Simulation summary

## K2Ac2NpS6 (space group C2/m)
r²SCAN+rVV10 results
hole mass (along b): 3.0 m_e
hole mass (at 2° from a): 5.7 m_e
hole mass (at 2° from the normal to the ab plane): 37 m_e

## Ta2Ni3Ga (space group P63/mmc)
r²SCAN results
log moment slope with log volume: 2.47
hydrostatic bulk modulus: 217 GPa